Formula & Space group & System & Method & Calculated bandgap energy [eV] \\
\hline
ScNiGa$_{2}$ intermetallic & Cmcm, No. 63 & (001)-oriented surface, film thickness 9.6 Å & HSE06 & 0.00 \\
Ru$_{4}$AuAl$_{5}$ intermetallic & P4/mmm, No. 123 & (110)-oriented surface, film thickness 6.4 Å & r²SCAN & 0.00 \\